{"compound": "ZnInGaO4", "space_group": "R3m", "system": "Fe on In's site, ordered model, charge +2, 3 unpaired electrons, no free-carrier scattering, 1e20 defects/cm³, averaged over directions", "method": "r²SCAN + T-matrix and Boltzmann transport", "remark": "this method missed its lab check on dopants that give free carriers; the defect's scattering is probably a little low; leaves out scattering by the defect's spin or reorientation; the change in the bonds probably reaches beyond the atoms calculated; the real, disordered material conducts heat much less well; probably a little high, from the phonon mesh", "reduction in lattice thermal conductivity at 300 K [%]": 19, "increase in thermal resistivity at 300 K [m K/kW]": 9.6}
{"compound": "wurtzite BeO", "space_group": "P63mc", "system": "Li on Be's site, charge -1, no free-carrier scattering, 1e20 defects/cm³, averaged over directions", "method": "r²SCAN + T-matrix and Boltzmann transport", "remark": "this method missed its lab check on dopants that give free carriers; the defect's scattering is probably a little low", "reduction in lattice thermal conductivity at 300 K [%]": 34, "increase in thermal resistivity at 300 K [m K/kW]": 1.4}
{"compound": "3C-SiC", "space_group": "F-43m", "system": "interstitial Ta, charge +3, no free-carrier scattering, 1e20 defects/cm³", "method": "PBEsol (partly with r²SCAN force constants) + T-matrix and Boltzmann transport", "remark": "the same calculation in r2SCAN missed its lab check on dopants that give free carriers; the defect's scattering is probably a little low; may not be converged in the phonon mesh; from a small supercell, whose images affect the defect strongly; rough, as a distortion around the defect is nearly unstable", "reduction in lattice thermal conductivity at 300 K [%]": 79, "increase in thermal resistivity at 300 K [m K/kW]": 7.7}
{"compound": "zinc blende AlAs", "system": "carbon-for-aluminum substitution, charge -1, no free-carrier scattering, 1e20 defects/cm³", "method": "r²SCAN + T-matrix and Boltzmann transport", "remark": "this method missed its lab check on dopants that give free carriers; the defect's scattering is probably a little low", "reduction in lattice thermal conductivity at 300 K [%]": 59, "increase in thermal resistivity at 300 K [m K/kW]": 15}
{"compound": "cubic BP", "system": "silicon in an interstitial position, charge +2, no free-carrier scattering, 1e20 defects/cm³", "method": "PBEsol (partly with r²SCAN force constants) + T-matrix and Boltzmann transport", "remark": "the same calculation in r2SCAN missed its lab check on dopants that give free carriers; from a small supercell, whose images affect the defect strongly; the force constants are rough", "reduction in lattice thermal conductivity at 300 K [%]": 61, "increase in thermal resistivity at 300 K [m K/kW]": 3.1}
{"compound": "alpha-Al₂O₃", "system": "nickel-for-aluminum substitution, charge +1, no free-carrier scattering, 1e20 defects/cm³, averaged over directions", "method": "r²SCAN + T-matrix and Boltzmann transport", "remark": "this method missed its lab check on dopants that give free carriers; the defect's scattering is probably a little low", "reduction in lattice thermal conductivity at 300 K [%]": 9.0, "increase in thermal resistivity at 300 K [m K/kW]": 2.5}
{"compound": "α-GaN", "system": "tungsten-for-gallium substitution, charge +3, no free-carrier scattering, 1e20 defects/cm³, averaged over directions", "method": "PBEsol (partly with r²SCAN force constants) + T-matrix and Boltzmann transport", "remark": "the same calculation in r2SCAN missed its lab check on dopants that give free carriers; the defect's scattering is probably a little low; from a small supercell, whose images affect the defect strongly", "reduction in lattice thermal conductivity at 300 K [%]": 63, "increase in thermal resistivity at 300 K [m K/kW]": 7.5}
{"compound": "rutile SnO2", "space_group": "P42/mnm", "system": "N on O's site, charge -1, no free-carrier scattering, 1e20 defects/cm³, averaged over directions", "method": "HSE06 (partly with r²SCAN force constants) + T-matrix and Boltzmann transport", "remark": "the same calculation in r2SCAN missed its lab check on dopants that give free carriers; the defect's scattering is probably a little low", "reduction in lattice thermal conductivity at 300 K [%]": 5.3, "increase in thermal resistivity at 300 K [m K/kW]": 1.2}
{"compound": "wurtzite AlN", "space_group": "No. 186", "system": "hafnium-for-aluminum substitution, charge +1, no free-carrier scattering, 1e20 defects/cm³, averaged over directions", "method": "HSE06 (partly with r²SCAN force constants) + T-matrix and Boltzmann transport", "remark": "the same calculation in r2SCAN missed its lab check on dopants that give free carriers; the defect's scattering is probably a little low", "reduction in lattice thermal conductivity at 300 K [%]": 67, "increase in thermal resistivity at 300 K [m K/kW]": 5.9}
{"compound": "beta-Si3N4", "space_group": "P63/m", "system": "Au on Si's site, charge -3, Au relaxed off the site, no free-carrier scattering, 1e20 defects/cm³, averaged over directions", "method": "r²SCAN + T-matrix and Boltzmann transport", "remark": "this method missed its lab check on dopants that give free carriers; the defect's scattering is probably a little low; this method makes the pure crystal's conductivity far too high; a defect's relative effect may be much too large", "reduction in lattice thermal conductivity at 300 K [%]": 81}
{"compound": "diamond (C)", "system": "substitutional ruthenium, neutral, 1e20 defects/cm³", "method": "PBEsol (partly with r²SCAN force constants) + T-matrix and Boltzmann transport", "remark": "the same calculation in r2SCAN missed its lab check; from a small supercell, whose images affect the defect strongly", "reduction in lattice thermal conductivity at 300 K [%]": 77, "increase in thermal resistivity at 300 K [m K/kW]": 1.4}
{"compound": "cubic BN", "system": "chlorine-for-nitrogen substitution, charge +2, no free-carrier scattering, 1e20 defects/cm³", "method": "HSE06 (partly with r²SCAN force constants) + T-matrix and Boltzmann transport", "remark": "the same calculation in r2SCAN missed its lab check on dopants that give free carriers; the defect's scattering is probably a little low; from a small supercell, whose images affect the defect strongly", "reduction in lattice thermal conductivity at 300 K [%]": 48, "increase in thermal resistivity at 300 K [m K/kW]": 1.0}
{"compound": "monoclinic HfO₂", "space_group": "No. 14", "system": "molybdenum-for-hafnium substitution, charge +2, no free-carrier scattering, 1e20 defects/cm³, averaged over directions", "method": "r²SCAN + T-matrix and Boltzmann transport", "remark": "this method missed its lab check on dopants that give free carriers; the defect's scattering is probably a little low; the host's anharmonic force constants fit less well than usual", "reduction in lattice thermal conductivity at 300 K [%]": 11, "increase in thermal resistivity at 300 K [m K/kW]": 9.1}
{"compound": "diamond cubic Si", "system": "substitutional niobium, charge +1, Nb relaxed off the site, no free-carrier scattering, 1e20 defects/cm³", "method": "HSE06 (partly with r²SCAN force constants) + T-matrix and Boltzmann transport", "remark": "the same calculation in r2SCAN missed its lab check on dopants that give free carriers; from a small supercell, whose images affect the defect strongly", "reduction in lattice thermal conductivity at 300 K [%]": 61, "increase in thermal resistivity at 300 K [m K/kW]": 9.0}
{"compound": "cubic GaP", "system": "arsenic-for-gallium substitution, neutral, 1e20 defects/cm³", "method": "PBEsol (partly with r²SCAN force constants) + T-matrix and Boltzmann transport", "remark": "the same calculation in r2SCAN missed its lab check; from a small supercell, whose images affect the defect strongly; the force constants are rough", "reduction in lattice thermal conductivity at 300 K [%]": 72, "increase in thermal resistivity at 300 K [m K/kW]": 27}
{"compound": "β-Ga₂O₃", "system": "sodium-for-gallium substitution, octahedral Ga site, charge -2, no free-carrier scattering, 1e20 defects/cm³, averaged over directions", "method": "PBEsol (partly with r²SCAN force constants) + T-matrix and Boltzmann transport", "remark": "the same calculation in r2SCAN missed its lab check on dopants that give free carriers; the defect's scattering is probably a little low; probably a little high, from the phonon mesh", "reduction in lattice thermal conductivity at 300 K [%]": 12, "increase in thermal resistivity at 300 K [m K/kW]": 7.9}
{"compound": "ZB GaAs", "system": "chlorine-for-arsenic substitution, charge +2, no free-carrier scattering, 1e20 defects/cm³", "method": "PBEsol (partly with r²SCAN force constants) + T-matrix and Boltzmann transport", "remark": "the same calculation in r2SCAN missed its lab check on dopants that give free carriers; the defect's scattering is probably a little low", "reduction in lattice thermal conductivity at 300 K [%]": 50, "increase in thermal resistivity at 300 K [m K/kW]": 28}
{"compound": "B1 MgO", "system": "boron-for-magnesium substitution, charge +1, B relaxed off the site, no free-carrier scattering, 1e20 defects/cm³", "method": "r²SCAN + T-matrix and Boltzmann transport", "remark": "this method missed its lab check on dopants that give free carriers; the defect's scattering is probably a little low", "reduction in lattice thermal conductivity at 300 K [%]": 25, "increase in thermal resistivity at 300 K [m K/kW]": 6.2}
{"compound": "rutile GeO₂", "system": "tin-for-germanium substitution, neutral, 1e20 defects/cm³, averaged over directions", "method": "HSE06 (partly with r²SCAN force constants) + T-matrix and Boltzmann transport", "remark": "the same calculation in r2SCAN missed its lab check", "reduction in lattice thermal conductivity at 300 K [%]": 13, "increase in thermal resistivity at 300 K [m K/kW]": 2.8}
{"compound": "cubic BAs", "system": "antimony-for-boron substitution, neutral, 1e20 defects/cm³", "method": "HSE06 (partly with r²SCAN force constants) + T-matrix and Boltzmann transport", "remark": "the same calculation in r2SCAN missed its lab check; rough, as its electronic state depends on the k-points; rough, as an atom is too loosely held to be harmonic; the force constants are rough", "reduction in lattice thermal conductivity at 300 K [%]": 94, "increase in thermal resistivity at 300 K [m K/kW]": 10}
{"compound": "zinc-blende GeSi", "space_group": "F-43m", "system": "Se on Ge's site, ordered model, charge +1, 1 unpaired electron, no free-carrier scattering, 1e20 defects/cm³", "method": "r²SCAN + T-matrix and Boltzmann transport", "remark": "this method missed its lab check on dopants that give free carriers; leaves out scattering by the defect's spin or reorientation; the real, disordered material conducts heat much less well", "reduction in lattice thermal conductivity at 300 K [%]": 69, "increase in thermal resistivity at 300 K [m K/kW]": 18}
{"compound": "wurtzite ZnO", "space_group": "P63mc", "system": "As on Zn's site, charge +3, no free-carrier scattering, 1e20 defects/cm³, averaged over directions", "method": "HSE06 (partly with r²SCAN force constants) + T-matrix and Boltzmann transport", "remark": "the same calculation in r2SCAN missed its lab check on dopants that give free carriers; the defect's scattering is probably a little low", "reduction in lattice thermal conductivity at 300 K [%]": 49, "increase in thermal resistivity at 300 K [m K/kW]": 18}
{"compound": "diamond-cubic Ge", "space_group": "No. 227", "system": "copper in an interstitial position, charge +1, no free-carrier scattering, 1e20 defects/cm³", "method": "r²SCAN + T-matrix and Boltzmann transport", "remark": "this method missed its lab check on dopants that give free carriers; rough, as an atom is too loosely held to be harmonic", "reduction in lattice thermal conductivity at 300 K [%]": 28, "increase in thermal resistivity at 300 K [m K/kW]": 6.3}
{"compound": "zinc blende InP", "space_group": "No. 216", "system": "niobium-for-indium substitution, charge +2, no free-carrier scattering, 1e20 defects/cm³", "method": "PBEsol (partly with r²SCAN force constants) + T-matrix and Boltzmann transport", "remark": "the same calculation in r2SCAN missed its lab check on dopants that give free carriers; the defect's scattering is probably a little low; from a small supercell, whose images affect the defect strongly", "reduction in lattice thermal conductivity at 300 K [%]": 61, "increase in thermal resistivity at 300 K [m K/kW]": 31}
{"compound": "zinc blende GaSb", "system": "silicon-for-gallium substitution, charge +1, no free-carrier scattering, 1e20 defects/cm³", "method": "PBEsol (partly with r²SCAN force constants) + T-matrix and Boltzmann transport", "remark": "the same calculation in r2SCAN missed its lab check on dopants that give free carriers; the defect's scattering is probably a little low; the host's gap nearly or wholly closes in this functional", "reduction in lattice thermal conductivity at 300 K [%]": 16, "increase in thermal resistivity at 300 K [m K/kW]": 6.2}
{"compound": "bixbyite In2O3", "space_group": "Ia-3", "system": "Rh on In's site, S6-symmetric In site, neutral, 1e20 defects/cm³", "method": "PBEsol (partly with r²SCAN force constants) + T-matrix and Boltzmann transport", "remark": "the same calculation in r2SCAN missed its lab check", "reduction in lattice thermal conductivity at 300 K [%]": 4.0, "increase in thermal resistivity at 300 K [m K/kW]": 3.3}
{"compound": "B3 AlP", "system": "arsenic-for-aluminum substitution, charge +2, no free-carrier scattering, 1e20 defects/cm³", "method": "HSE06 (partly with r²SCAN force constants) + T-matrix and Boltzmann transport", "remark": "the same calculation in r2SCAN missed its lab check on dopants that give free carriers; the defect's scattering is probably a little low", "reduction in lattice thermal conductivity at 300 K [%]": 43, "increase in thermal resistivity at 300 K [m K/kW]": 7.1}
{"compound": "w-InN", "system": "vacancy on the N sublattice, charge +3, no free-carrier scattering, 1e20 defects/cm³, averaged over directions", "method": "PBEsol (partly with r²SCAN force constants) + T-matrix and Boltzmann transport", "remark": "the same calculation in r2SCAN missed its lab check on dopants that give free carriers; the defect's scattering is probably a little low; the host's gap nearly or wholly closes in this functional; a lower structure may have been missed; this charge state may not be the stable one", "reduction in lattice thermal conductivity at 300 K [%]": 66, "increase in thermal resistivity at 300 K [m K/kW]": 17}